Relaxed structures from a DFT study of these cases:
- N on Si's site with added H near the interface of HfO2 on Si(001)
- N on Si's site near the interface of HfO2 on Si(001)

They can include metastable forms and reference structures, such as a clean host or a free molecule. Learned potentials proposed many of the starting structures, and made any amorphous part.

A periodic cell (H4Hf39NO90Si103, net moment 1 μB), relaxed in r2SCAN:
237
Lattice="10.8885 0 0 0 10.8885 0 -0.3885 -0.5417 31.6355" pbc="T T T"
O 1.308 9.355 0.16
O 1.167 4.158 0.282
Si 7.622 8.401 0.397
Si 0.144 10.492 0.396
Si 5.344 10.727 0.428
Si 2.386 3.09 0.553
Si 10.845 5.204 0.648
Si 5.811 4.991 0.721
Si 2.37 8.23 0.703
Si 7.418 3.19 0.751
Si 1.21 1.329 1.683
Si 9.306 9.501 1.703
Si 6.5 1.356 1.864
Si 9.277 4.047 1.93
Si 3.95 4.134 1.933
Si 6.668 6.813 1.902
Si 3.903 9.523 1.885
Si 1.108 6.763 1.981
Si 7.986 -0.001 3.125
Si 2.522 0.034 3.186
Si 10.697 2.62 3.152
Si 5.254 8.143 3.238
Si 10.598 8.172 3.218
Si 5.179 2.688 3.302
Si 2.557 5.461 3.286
Si 8.02 5.489 3.306
Si 1.158 4.032 4.544
Si 1.126 9.546 4.539
Si 6.635 9.534 4.543
Si 3.83 1.343 4.647
Si 9.324 1.326 4.557
Si 6.593 4.092 4.596
Si 3.881 6.828 4.638
Si 9.345 6.826 4.671
Si 5.258 -0.014 5.929
Si 10.664 -0.014 5.95
Si 7.966 2.708 5.923
Si 10.72 5.415 5.941
Si 2.489 8.192 5.938
Si 2.473 2.712 5.986
Si 5.236 5.45 5.985
Si 7.95 8.188 5.972
Si 6.606 1.348 7.311
Si 1.101 1.357 7.343
Si 3.865 4.071 7.33
Si 9.323 4.073 7.285
Si 1.166 6.793 7.314
Si 6.593 6.837 7.341
Si 3.876 9.537 7.288
Si 9.313 9.527 7.344
Si 2.517 0 8.646
Si 7.977 5.443 8.642
Si 7.949 -0.004 8.715
Si 5.239 2.702 8.679
Si 10.616 2.718 8.706
Si 2.516 5.439 8.693
Si 10.676 8.145 8.677
Si 5.222 8.213 8.692
Si 3.858 1.337 10.041
Si 1.122 4.073 10.037
Si 6.621 4.091 10.002
Si 3.884 6.821 10.028
Si 9.316 6.779 10.044
Si 1.17 9.523 10.003
Si 9.251 1.373 10.115
Si 6.564 9.57 10.115
Si 5.272 5.449 11.343
Si 10.721 0.008 11.363
Si 2.487 2.693 11.377
Si 10.68 5.427 11.426
Si 7.913 8.107 11.396
Si 2.518 8.167 11.381
Si 5.192 0.07 11.519
Si 7.858 2.756 11.493
Si 3.847 4.127 12.605
Si 9.332 9.506 12.616
Si 1.211 6.779 12.741
Si 1.192 1.325 12.802
Si 9.332 4.053 12.8
Si 6.595 6.711 12.818
Si 3.865 9.471 12.8
Si 6.401 1.556 12.985
Si 7.956 0.066 13.838
Si 10.668 8.151 13.993
Si 2.638 5.407 14.092
Si 2.636 0.038 14.187
Si -0.148 2.712 14.163
Si 7.885 5.254 14.208
Si 5.207 8.066 14.161
N 5.57 2.329 14.426
Si 6.71 9.548 15.163
Si 9.269 1.28 15.329
Si 4.277 1.435 15.401
Si 6.425 3.648 15.448
Si 9.425 6.677 15.414
Si 1.189 9.434 15.438
Si 1.314 4.057 15.483
Si 3.935 6.668 15.652
Si 8.136 8.291 16.44
Si 10.363 10.553 16.558
Si 5.606 -0.038 16.748
Si 0.347 5.831 16.69
Si 1.993 7.586 16.65
Si 7.703 2.227 16.809
Si 2.947 2.893 16.774
Si 5.106 5.032 17.058
O 9.225 9.42 17.192
O 6.984 7.621 17.335
O 6.733 1 17.405
O 3.936 3.95 17.642
O 4.986 9.873 17.931
O 10.588 0.385 18.023
O 2.303 2.036 18.001
H 8.346 2.918 17.956
H 2.147 7.989 18.067
O 0.027 5.394 18.212
O 5.83 5.566 18.425
Hf 5.986 8.008 19.014
Hf 9.258 10.203 19.303
Hf 1.034 1.362 19.404
O 7.728 8.976 19.395
O 3.93 7.86 19.548
O 1.688 10.25 19.532
Hf 3.696 9.993 19.677
O 10.633 2.819 19.752
O 8.629 6.128 19.834
O 8.134 0.882 19.872
O 4.367 1.047 19.901
O 6.029 2.969 20.028
Hf 10.166 4.834 19.95
Hf 4.004 3.162 20.215
O 10.125 8.717 20.318
Hf 6.871 4.918 20.383
O 2.52 4.542 20.456
O 8.551 3.752 20.627
O 5.51 9.697 20.59
O 6.537 7.072 20.67
O 10.528 0.358 20.765
Hf 6.292 0.864 20.752
O 2.146 1.974 21.001
O 4.857 5.034 21.015
Hf 3.369 6.601 21.116
Hf 8.391 7.809 21.141
Hf 9.253 1.989 21.359
O 0.387 5.271 21.529
Hf 0.89 9.569 21.469
O 1.561 7.635 21.568
O 2.988 10.058 21.617
O 7.631 9.905 21.876
O 7.354 1.918 22.163
O 4.095 2.868 22.237
Hf 1.699 3.8 22.257
O 4.469 7.646 22.299
O 9.18 6.353 22.407
O -0.184 2.814 22.535
O 6.941 4.952 22.455
O 5.276 0.458 22.62
Hf 3.231 0.855 22.725
Hf 5.715 9.115 22.747
O 3.079 5.416 22.915
O 10.237 8.743 22.872
Hf 0.201 6.762 22.991
O 1.123 -0.24 23.241
Hf 5.073 4.522 23.202
O 7.434 7.952 23.203
O 9.264 0.754 23.384
O 2.072 2.254 23.649
Hf 8.65 9.745 23.695
O 0.901 5.035 24.046
Hf 7.87 6.002 23.996
Hf 0.245 1.475 24.074
Hf 6.82 1.484 24.072
O 1.685 7.718 24.336
O 6.071 3.258 24.37
O 6.693 10.349 24.43
O 3.342 -0.261 24.471
O 5.76 5.986 24.499
O 4.993 8.581 24.741
O 9.972 6.651 24.828
Hf 2.658 5.971 24.936
O 3.707 4.218 25.086
O 8.579 4.42 25.199
Hf 1.693 9.569 25.253
O 0.286 2.856 25.529
O 5.147 1.351 25.563
O 8.026 1.507 25.748
O 8.889 9.613 25.688
O 0.766 0.398 25.782
Hf 10.548 4.8 25.757
O 7.683 7.05 25.815
Hf 4.825 10.278 25.875
Hf 5.706 7.25 26.085
Hf 4.391 2.978 26.424
O 1.445 5.649 26.535
O 3.693 6.821 26.48
Hf 9.444 7.771 26.555
O 0.382 8.708 26.716
Hf 7.817 3.284 26.823
O 3.09 9.487 26.769
O 5.954 4.174 26.892
O 6.257 9.194 27.038
Hf 8.039 -0.142 27.295
O 9.795 3.377 27.341
Hf 0.501 1.822 27.352
O 2.526 2.688 27.351
O 9.921 5.989 27.497
O 4.525 0.33 27.92
O 9.848 0.488 27.851
O 7.12 1.694 28
Hf 2.359 6.663 28.106
O 6.15 6.726 28.103
O 8.929 8.892 28.203
O 1.458 0.218 28.545
O 7.849 4.319 28.728
O 3.697 5.283 28.672
Hf -0.045 9.717 28.692
O 4.755 2.945 28.779
Hf 3.15 9.932 28.788
Hf 5.879 4.883 28.877
Hf 10.102 4.622 29.01
O 1.669 8.462 28.99
O 0.543 2.974 29.086
O 6.964 -0.451 29.181
Hf 2.517 3.623 29.164
O 1.22 5.367 29.175
O 4.405 8.444 29.234
Hf 6.384 8.475 29.169
Hf 5.667 1.16 29.27
O 7.487 7.373 30.508
O 10.212 10.252 30.508
O 4.436 -0.022 30.634
O 2.769 2.448 30.76
O 5.376 4.875 30.795
H 7.237 2.298 30.906
O 9.771 5.128 30.9
H 2.638 6.999 31.191
O 6.078 9.039 31.595

A periodic cell (H4Hf39NO90Si103, charge +1), relaxed in r2SCAN:
237
Lattice="10.8885 0 0 0 10.8885 0 -0.3885 -0.5417 31.6355" pbc="T T T"
O 1.323 9.332 0.152
O 1.205 4.132 0.265
Si 7.642 8.357 0.389
Si 0.163 10.471 0.403
Si 5.356 10.683 0.427
Si 2.419 3.057 0.537
Si 7.446 3.162 0.723
Si 5.826 4.953 0.732
Si -0.004 5.174 0.653
Si 2.387 8.203 0.678
Si 1.243 1.3 1.671
Si 9.328 9.463 1.689
Si 6.541 1.318 1.826
Si 9.309 4.007 1.907
Si 3.976 4.086 1.935
Si 6.695 6.776 1.896
Si 3.923 9.478 1.872
Si 1.145 6.732 1.969
Si 8.014 -0.035 3.101
Si 10.729 2.588 3.131
Si 2.553 0 3.166
Si 5.281 8.108 3.221
Si 10.629 8.137 3.197
Si 5.229 2.636 3.277
Si 2.589 5.43 3.272
Si 8.057 5.45 3.281
Si 9.358 1.292 4.527
Si 1.188 4.001 4.518
Si 1.159 9.51 4.511
Si 6.663 9.501 4.516
Si 3.885 1.29 4.613
Si 6.634 4.053 4.567
Si 3.912 6.795 4.62
Si 9.38 6.784 4.642
Si 5.285 -0.072 5.917
Si 10.705 -0.043 5.91
Si 2.543 2.685 5.921
Si 8.007 2.673 5.894
Si 5.275 5.415 5.946
Si 10.751 5.381 5.916
Si 2.518 8.158 5.916
Si 7.981 8.15 5.926
Si 1.197 1.321 7.256
Si 6.628 1.319 7.265
Si 3.904 4.048 7.29
Si 9.365 4.034 7.261
Si 1.194 6.761 7.286
Si 6.624 6.803 7.295
Si 3.91 9.471 7.29
Si 9.345 9.492 7.282
Si 2.561 -0.028 8.618
Si 7.974 -0.045 8.631
Si 5.268 2.679 8.637
Si 10.756 2.691 8.605
Si 7.993 5.415 8.596
Si 10.701 8.123 8.629
Si 2.556 5.413 8.658
Si 5.245 8.118 8.696
Si 9.404 1.309 9.907
Si 3.887 1.333 10.013
Si 1.196 4.05 10.014
Si 6.641 4.066 9.963
Si 9.331 6.759 9.98
Si 1.208 9.486 9.956
Si 6.586 9.535 10.043
Si 3.91 6.715 10.076
Si 8.127 2.75 11.195
Si 10.716 -0.056 11.293
Si 10.732 5.441 11.342
Si 7.91 8.073 11.327
Si 5.258 0.069 11.439
Si 2.52 2.661 11.4
Si 5.239 5.274 11.444
Si 2.554 8.165 11.355
Si 6.795 1.514 12.598
Si 9.341 9.43 12.565
Si 1.106 1.315 12.725
Si 9.372 4.086 12.681
Si 6.557 6.711 12.742
Si 1.182 6.817 12.703
Si 3.855 9.545 12.76
Si 3.845 3.926 12.897
Si 8.038 0.012 13.778
Si 10.59 8.088 13.992
Si 2.491 0.045 14.127
Si 10.701 2.748 14.105
Si 7.8 5.198 14.054
Si 2.521 5.425 14.066
Si 5.21 8.132 14.086
N 4.576 3.018 14.254
Si 6.347 3.083 14.371
Si 6.588 9.693 15.12
Si 9.206 1.357 15.285
Si 3.877 1.682 15.267
Si 9.221 6.697 15.427
Si 1.052 9.47 15.396
Si 1.153 4.165 15.492
Si 3.793 6.819 15.515
Si 7.337 2.321 16.397
Si 7.953 8.409 16.443
Si 5.321 0.217 16.522
Si 10.254 -0.257 16.562
Si 0.17 5.906 16.719
Si 1.852 7.651 16.657
Si 2.751 3.023 16.812
O 6.471 1.187 17.249
O 9.105 9.5 17.177
H 7.664 3.442 17.322
Si 4.69 5.491 17.308
O 6.771 7.83 17.368
O 3.903 4.089 17.509
O 4.446 10.303 17.635
O 10.551 0.422 18.024
H 2.122 8.027 18.063
O 2.255 2.279 18.163
O -0.054 5.425 18.245
O 5.596 5.808 18.565
Hf 6.008 8.01 19.219
Hf 9.257 10.213 19.322
Hf 0.989 1.415 19.452
O 7.819 8.886 19.457
Hf 3.653 10.069 19.548
O 1.638 10.308 19.5
O 3.909 7.929 19.562
O 10.546 2.832 19.768
O 8.09 0.867 19.881
O 8.55 6.11 19.864
O 4.306 1.113 19.979
Hf 10.108 4.843 19.997
O 6.004 3.028 20.057
Hf 3.98 3.186 20.309
O 10.174 8.723 20.309
O 5.564 9.791 20.298
O 2.525 4.592 20.497
Hf 6.876 4.926 20.566
Hf 6.243 0.902 20.75
O 8.527 3.753 20.736
O 10.496 0.368 20.789
O 6.557 7.102 20.866
O 2.091 2.025 21.047
O 4.852 5.07 21.129
Hf 3.341 6.644 21.166
Hf 8.456 7.861 21.236
Hf 9.219 1.971 21.415
Hf 0.898 9.579 21.457
O 2.958 10.088 21.549
O 0.37 5.276 21.55
O 1.545 7.638 21.6
O 7.601 9.843 21.908
O 7.31 1.898 22.209
O 4.095 2.855 22.295
Hf 1.667 3.815 22.304
O 4.422 7.745 22.317
O 9.159 6.311 22.436
O 5.253 0.368 22.593
O -0.205 2.821 22.561
O 6.938 4.879 22.577
Hf 3.211 0.815 22.73
O 10.176 8.717 22.835
Hf 5.735 9.1 22.862
O 3.058 5.461 22.954
Hf 0.182 6.758 23.022
O 1.111 -0.253 23.249
Hf 5.024 4.532 23.288
O 7.471 7.959 23.327
O 9.264 0.758 23.387
O 2.064 2.243 23.667
Hf 8.65 9.758 23.747
Hf 0.245 1.477 24.096
Hf 6.798 1.491 24.134
O 0.888 5.036 24.075
Hf 7.876 5.999 24.067
O 1.65 7.73 24.354
O 3.349 -0.299 24.473
O 5.977 3.238 24.479
O 5.761 6.003 24.536
O 6.704 10.366 24.461
O 5.029 8.577 24.781
O 9.961 6.652 24.858
Hf 2.636 6.008 24.982
O 3.685 4.256 25.106
O 8.585 4.408 25.242
Hf 1.684 9.57 25.285
O 0.292 2.858 25.548
O 5.136 1.312 25.608
O 8.888 9.603 25.722
O 0.761 0.397 25.794
O 8.03 1.518 25.764
Hf 10.555 4.797 25.795
O 7.691 7.01 25.9
Hf 4.798 10.263 25.938
Hf 5.721 7.239 26.15
Hf 4.436 3.004 26.411
O 3.692 6.85 26.504
O 1.445 5.671 26.576
Hf 9.451 7.761 26.605
O 0.38 8.71 26.74
O 3.07 9.5 26.802
Hf 7.842 3.283 26.881
O 5.986 4.198 26.919
O 6.25 9.179 27.075
Hf 8.046 -0.151 27.337
O 2.558 2.69 27.345
Hf 0.525 1.825 27.373
O 9.822 3.379 27.373
O 9.934 5.985 27.536
O 9.854 0.499 27.866
O 4.532 0.301 27.965
O 7.123 1.679 28.02
O 6.154 6.722 28.15
Hf 2.396 6.68 28.16
O 8.938 8.903 28.232
O 1.466 0.225 28.562
O 3.729 5.275 28.673
Hf -0.039 9.727 28.713
O 4.78 2.937 28.774
O 7.868 4.301 28.768
Hf 5.903 4.876 28.913
Hf 3.147 9.938 28.85
Hf 10.15 4.622 29.043
O 1.659 8.472 29.021
O 0.584 2.973 29.098
O 6.965 -0.46 29.212
Hf 2.56 3.613 29.163
O 1.257 5.367 29.205
O 4.361 8.389 29.221
Hf 6.355 8.469 29.216
Hf 5.675 1.155 29.3
O 7.495 7.334 30.497
O 10.22 10.258 30.524
O 4.423 -0.077 30.633
O 2.813 2.416 30.748
O 5.355 4.851 30.813
H 7.254 2.291 30.871
O 9.798 5.127 30.921
H 2.652 6.982 31.158
O 6.08 8.987 31.566

A periodic cell (H4Hf39NO90Si103, charge +1), relaxed in r2SCAN:
237
Lattice="10.8885 0 0 0 10.8885 0 -0.3885 -0.5417 31.6355" pbc="T T T"
O 1.296 9.309 0.175
O 1.163 4.115 0.299
Si 7.619 8.369 0.396
Si 0.144 10.459 0.399
Si 5.343 10.698 0.425
Si 2.391 3.057 0.548
Si 5.809 4.953 0.732
Si 10.847 5.169 0.653
Si 2.368 8.189 0.701
Si 7.417 3.154 0.759
Si 1.215 1.293 1.683
Si 9.303 9.464 1.707
Si 6.5 1.314 1.865
Si 9.276 4.012 1.931
Si 6.669 6.778 1.906
Si 3.903 9.484 1.877
Si 3.954 4.085 1.953
Si 1.111 6.721 1.987
Si 7.977 -0.044 3.127
Si 10.696 2.581 3.147
Si 2.52 -0.012 3.181
Si 5.249 8.105 3.235
Si 10.594 8.126 3.217
Si 5.177 2.622 3.314
Si 2.551 5.415 3.292
Si 8.02 5.451 3.307
Si 9.318 1.288 4.547
Si 1.15 3.988 4.548
Si 1.124 9.501 4.531
Si 6.627 9.49 4.548
Si 6.594 4.043 4.586
Si 3.88 6.787 4.634
Si 3.825 1.274 4.662
Si 9.344 6.782 4.68
Si 10.65 -0.065 5.927
Si 7.967 2.665 5.921
Si 2.476 8.142 5.933
Si 5.243 -0.088 5.957
Si 2.466 2.66 5.98
Si 5.228 5.389 5.962
Si 10.722 5.371 5.954
Si 7.937 8.139 5.972
Si 1.086 1.301 7.321
Si 6.589 1.318 7.297
Si 3.851 4.027 7.317
Si 9.318 4.037 7.298
Si 1.169 6.755 7.327
Si 6.586 6.755 7.317
Si 3.876 9.428 7.325
Si 9.304 9.489 7.329
Si 2.467 -0.085 8.618
Si 7.925 -0.041 8.677
Si 10.607 2.641 8.701
Si 5.234 2.688 8.669
Si 2.529 5.393 8.703
Si 7.966 5.406 8.654
Si 5.195 8.025 8.72
Si 10.659 8.106 8.669
Si 3.848 1.285 9.978
Si 1.097 4.075 10.033
Si 6.607 4.068 10.028
Si 9.307 6.756 10.047
Si 1.152 9.46 10.02
Si 6.547 9.46 10
Si 9.218 1.331 10.102
Si 3.895 6.637 10.175
Si 2.286 2.469 11.212
Si 5.127 -0.122 11.343
Si 10.669 -0.035 11.334
Si 10.648 5.397 11.442
Si 2.49 8.073 11.388
Si 7.907 8.124 11.355
Si 7.827 2.713 11.474
Si 5.318 5.256 11.59
Si 9.282 9.505 12.624
Si 6.215 1.421 12.697
Si 1.074 1.319 12.816
Si 9.259 4.075 12.82
Si 1.254 6.663 12.774
Si 6.61 6.804 12.809
Si 3.786 9.441 12.773
Si 4.781 3.982 13.623
N 4.891 2.186 13.658
Si 7.843 0.111 13.795
Si 10.687 8.145 13.979
Si 2.477 -0.018 14.138
Si 10.687 2.777 14.181
Si 2.766 5.277 14.168
Si 8.001 5.509 14.213
Si 5.159 8.107 14.159
Si 4.038 1.477 15.118
Si 6.619 9.624 15.162
Si 9.098 1.417 15.273
Si 6.382 4.322 15.438
Si 1.044 9.511 15.428
Si 1.265 4.125 15.54
Si 9.439 6.841 15.473
Si 3.837 6.802 15.692
Si 10.221 -0.185 16.526
Si 8.038 8.403 16.467
Si 5.42 0.155 16.567
Si 7.433 2.485 16.573
Si 0.322 5.93 16.735
Si 1.908 7.726 16.676
Si 2.956 2.993 16.754
O 6.458 1.294 17.193
Si 5.085 5.316 17.152
O 9.111 9.564 17.183
O 6.873 7.75 17.353
O 4.018 4.045 17.531
H 8.052 3.194 17.73
O 4.661 10.212 17.744
O 10.561 0.483 17.983
O 2.405 2.125 18.025
H 2.119 8.128 18.083
O 0.027 5.457 18.245
O 5.717 5.777 18.59
Hf 6.015 7.97 19.164
Hf 9.268 10.24 19.296
Hf 1.051 1.428 19.375
O 7.796 8.939 19.426
O 3.933 7.921 19.548
O 1.681 10.322 19.486
Hf 3.694 10.053 19.594
O 10.624 2.861 19.729
O 8.109 0.898 19.843
O 8.602 6.149 19.84
O 4.362 1.099 19.987
O 6.042 3.028 20.035
Hf 10.151 4.866 19.972
Hf 4.025 3.198 20.248
O 10.185 8.747 20.27
O 2.55 4.587 20.459
Hf 6.891 4.946 20.485
O 5.548 9.736 20.459
O 10.532 0.397 20.738
O 8.559 3.771 20.668
Hf 6.286 0.89 20.759
O 6.584 7.119 20.833
O 2.13 2.027 20.992
O 4.873 5.07 21.094
Hf 3.354 6.631 21.125
Hf 8.481 7.869 21.192
Hf 9.257 2 21.365
Hf 0.904 9.596 21.437
O 0.406 5.288 21.53
O 1.56 7.656 21.57
O 2.97 10.094 21.565
O 7.643 9.89 21.877
O 7.353 1.922 22.178
O 4.104 2.875 22.256
Hf 1.703 3.813 22.26
O 4.441 7.709 22.296
O 9.186 6.325 22.408
O -0.18 2.828 22.53
O 6.959 4.906 22.524
O 5.285 0.418 22.612
Hf 3.244 0.847 22.703
O 10.189 8.724 22.799
Hf 5.751 9.101 22.76
O 3.071 5.452 22.923
Hf 0.206 6.768 22.995
O 1.103 -0.258 23.242
Hf 5.057 4.537 23.241
O 7.481 7.972 23.27
O 9.278 0.769 23.373
O 2.079 2.248 23.635
Hf 8.661 9.766 23.719
Hf 7.887 6.011 24.022
Hf 0.256 1.482 24.07
Hf 6.823 1.496 24.094
O 0.902 5.041 24.053
O 1.667 7.732 24.336
O 6.022 3.25 24.432
O 6.721 10.366 24.433
O 3.347 -0.27 24.456
O 5.771 6.004 24.507
O 5.032 8.586 24.735
O 9.975 6.66 24.833
Hf 2.652 5.997 24.947
O 3.699 4.245 25.08
O 8.589 4.42 25.216
Hf 1.696 9.581 25.252
O 0.298 2.862 25.528
O 5.154 1.329 25.575
O 8.907 9.612 25.701
O 0.771 0.405 25.779
O 8.039 1.517 25.753
Hf 10.559 4.801 25.763
O 7.695 7.03 25.859
Hf 4.822 10.27 25.879
Hf 5.721 7.253 26.104
Hf 4.425 2.996 26.393
O 1.452 5.661 26.546
O 3.7 6.84 26.483
Hf 9.456 7.766 26.573
O 0.391 8.715 26.728
Hf 7.837 3.289 26.845
O 3.093 9.493 26.768
O 5.973 4.187 26.907
O 6.262 9.189 27.045
Hf 8.052 -0.142 27.308
O 2.554 2.692 27.336
Hf 0.522 1.826 27.351
O 9.818 3.378 27.352
O 9.939 5.987 27.512
O 4.538 0.317 27.93
O 9.861 0.493 27.855
O 7.131 1.689 28.006
Hf 2.378 6.667 28.12
O 6.155 6.722 28.118
O 8.938 8.896 28.213
O 1.472 0.22 28.548
O 7.863 4.312 28.745
O 3.719 5.284 28.671
Hf -0.033 9.72 28.689
O 4.77 2.942 28.78
Hf 3.158 9.931 28.793
Hf 5.895 4.879 28.893
Hf 10.136 4.619 29.018
O 1.677 8.463 29.001
O 0.576 2.972 29.086
O 6.973 -0.456 29.192
Hf 2.553 3.615 29.154
O 1.246 5.363 29.188
O 4.405 8.432 29.235
Hf 6.386 8.471 29.175
Hf 5.675 1.155 29.271
O 7.483 7.344 30.51
O 10.222 10.236 30.516
O 4.439 -0.039 30.64
O 2.788 2.443 30.765
O 5.362 4.842 30.811
H 7.244 2.265 30.918
O 9.782 5.108 30.911
H 2.633 6.962 31.187
O 6.078 9.011 31.599

A periodic cell (H4Hf39NO90Si103, charge -1), relaxed in r2SCAN:
237
Lattice="10.8885 0 0 0 10.8885 0 -0.3885 -0.5417 31.6355" pbc="T T T"
O 6.591 9.648 0.017
O 1.442 9.428 0.138
O 1.271 4.213 0.268
Si 7.711 8.432 0.398
Si 0.223 10.504 0.396
Si 5.511 10.813 0.529
Si 2.45 3.098 0.557
Si 0.037 5.233 0.645
Si 5.905 4.996 0.724
Si 2.491 8.29 0.687
Si 7.542 3.22 0.761
Si 1.282 1.352 1.69
Si 9.414 9.506 1.718
Si 6.668 1.409 1.942
Si 4.052 4.128 1.924
Si 1.22 6.805 1.948
Si 6.763 6.833 1.894
Si 4.021 9.569 1.894
Si 9.385 4.078 1.955
Si 8.13 0.025 3.16
Si 2.626 0.069 3.189
Si 10.802 2.652 3.173
Si 5.363 8.175 3.239
Si 10.723 8.195 3.22
Si 5.305 2.725 3.329
Si 2.668 5.491 3.257
Si 8.126 5.529 3.31
Si 1.28 4.071 4.538
Si 1.242 9.576 4.544
Si 6.75 9.564 4.546
Si 3.95 1.372 4.648
Si 9.451 1.355 4.587
Si 6.714 4.135 4.614
Si 3.991 6.852 4.627
Si 9.463 6.857 4.671
Si 5.371 0.012 5.935
Si 8.095 2.748 5.941
Si -0.042 5.452 5.94
Si 2.606 8.216 5.936
Si 10.792 0.017 5.962
Si 2.608 2.755 5.976
Si 5.353 5.49 5.985
Si 8.073 8.229 5.965
Si 1.248 1.391 7.321
Si 6.721 1.386 7.308
Si 3.986 4.117 7.333
Si 9.473 4.111 7.298
Si 1.284 6.828 7.326
Si 6.718 6.879 7.323
Si 3.99 9.554 7.293
Si 9.432 9.561 7.344
Si 2.619 0.017 8.64
Si 8.112 5.504 8.619
Si 8.075 0.041 8.704
Si 5.355 2.742 8.674
Si -0.069 2.767 8.698
Si 2.647 5.485 8.709
Si -0.1 8.181 8.686
Si 5.346 8.231 8.688
Si 3.953 1.364 10.011
Si 9.449 1.414 10.047
Si 6.755 4.154 9.956
Si 1.274 9.551 10.026
Si 1.304 4.11 10.09
Si 9.438 6.821 10.059
Si 4.016 6.857 10.056
Si 6.685 9.597 10.084
Si 8.106 2.841 11.346
Si -0.058 0.054 11.386
Si 5.297 0.093 11.448
Si -0.084 5.455 11.433
Si 5.418 5.482 11.354
Si 2.64 8.213 11.402
Si 8.011 8.153 11.396
Si 2.684 2.724 11.45
Si 9.369 9.599 12.627
Si 6.52 1.746 12.662
Si 4.278 3.962 12.726
Si 1.358 6.776 12.747
Si 1.289 1.385 12.836
Si 9.399 4.159 12.825
Si 6.746 6.732 12.835
Si 3.953 9.562 12.826
N 5.571 3.01 13.525
Si 7.905 0.197 13.821
Si -0.137 8.19 13.968
Si 2.811 5.309 14.092
Si 5.273 8.075 14.107
Si -0.107 2.768 14.161
Si 2.66 0.074 14.268
Si 7.931 5.267 14.31
Si 6.675 9.619 15.13
Si 9.239 1.379 15.319
Si 5.703 3.154 15.321
Si 9.479 6.748 15.339
Si 1.178 9.482 15.437
Si 1.349 4.097 15.512
Si 3.98 6.705 15.619
Si 4.024 1.363 15.797
Si 8.137 8.331 16.36
Si 10.313 -0.281 16.552
Si 7.433 2.196 16.611
Si 2.024 7.631 16.626
Si 0.35 5.893 16.683
Si 5.544 -0.11 16.819
Si 2.82 2.933 16.994
Si 5.056 4.996 17.002
O 9.179 9.466 17.179
O 6.999 7.629 17.253
O 6.74 0.888 17.425
H 7.825 3.184 17.657
O 3.874 4.029 17.753
O 10.534 0.407 18.039
H 2.212 8.05 18.033
O 5.001 9.742 17.996
O -0.007 5.407 18.195
O 5.85 5.552 18.343
O 2.247 2.353 18.414
Hf 5.941 7.918 18.909
Hf 9.146 10.191 19.282
O 7.627 8.947 19.374
Hf 0.915 1.319 19.489
O 3.881 7.794 19.545
O 1.608 10.219 19.555
Hf 3.625 9.913 19.706
O 10.51 2.785 19.783
O 8.556 6.111 19.818
O 8.028 0.861 19.886
O 4.236 0.992 19.892
Hf 10.083 4.813 19.906
O 5.878 2.93 20.006
Hf 3.827 3.121 20.122
Hf 6.76 4.888 20.332
O 10.021 8.704 20.297
O 2.38 4.509 20.491
O 8.436 3.735 20.581
O 6.448 7.037 20.63
O 5.41 9.692 20.646
Hf 6.169 0.876 20.74
O 10.41 0.322 20.797
O 4.738 5.008 20.942
O 2.008 1.904 21.093
Hf 3.286 6.558 21.098
Hf 8.288 7.779 21.118
Hf 9.139 1.984 21.35
O 0.251 5.225 21.528
Hf 0.79 9.523 21.466
O 1.453 7.591 21.55
O 2.893 10.018 21.643
O 7.546 9.866 21.875
O 7.246 1.927 22.147
O 3.968 2.855 22.201
Hf 1.594 3.764 22.277
O 4.381 7.605 22.291
O 6.821 4.935 22.418
O 9.063 6.327 22.405
O 5.188 0.47 22.629
O 10.592 2.781 22.556
Hf 3.144 0.852 22.713
Hf 5.615 9.089 22.724
O 2.992 5.387 22.909
O 10.13 8.7 22.855
Hf 0.09 6.72 22.973
Hf 4.969 4.478 23.159
O 7.319 7.919 23.201
O 1 -0.305 23.267
O 9.132 0.732 23.399
O 1.973 2.211 23.682
Hf 8.552 9.707 23.676
O 0.808 5.001 24.033
Hf 7.746 5.968 23.974
Hf 0.137 1.434 24.074
Hf 6.742 1.463 24.052
O 5.976 3.231 24.339
O 1.59 7.682 24.319
O 6.585 10.328 24.43
O 3.25 -0.277 24.471
O 5.644 5.951 24.486
O 4.892 8.544 24.734
O 9.876 6.62 24.819
Hf 2.575 5.939 24.912
O 3.603 4.177 25.077
O 8.481 4.389 25.173
Hf 1.596 9.545 25.203
O 0.175 2.821 25.523
O 5.078 1.336 25.57
O 7.939 1.492 25.744
Hf 10.443 4.767 25.739
O 8.79 9.582 25.676
O 0.679 0.368 25.787
O 7.579 7.001 25.818
Hf 4.764 10.257 25.84
Hf 5.604 7.22 26.078
Hf 4.301 2.956 26.422
O 1.346 5.592 26.503
O 3.596 6.765 26.482
Hf 9.346 7.743 26.534
O 0.288 8.677 26.69
O 3.022 9.415 26.725
Hf 7.72 3.277 26.814
O 5.861 4.178 26.866
O 6.17 9.177 27.025
Hf 7.952 -0.135 27.267
Hf 0.412 1.798 27.344
O 2.425 2.666 27.349
O 9.7 3.353 27.335
O 9.837 5.963 27.487
O 4.422 0.317 27.915
O 9.765 0.455 27.851
O 7.062 1.709 27.997
Hf 2.216 6.59 28.069
O 6.014 6.742 28.126
O 8.841 8.859 28.195
O 1.376 0.178 28.525
O 4.666 2.945 28.74
O 7.76 4.336 28.712
O 3.585 5.269 28.71
Hf -0.14 9.682 28.67
Hf 3.044 9.867 28.672
Hf 5.775 4.879 28.859
O 1.592 8.394 28.937
Hf 9.99 4.591 29.007
O 6.916 -0.436 29.13
O 0.44 2.93 29.094
Hf 2.415 3.585 29.167
O 1.105 5.317 29.157
Hf 6.373 8.493 29.174
Hf 5.579 1.154 29.252
O 4.415 8.612 29.376
O 7.514 7.407 30.499
O 10.215 10.204 30.516
O 2.759 2.404 30.732
O 4.644 0.186 30.816
O 5.398 4.859 30.794
H 7.368 2.306 30.932
O 9.773 5.101 30.917
H 2.748 7.061 31.168
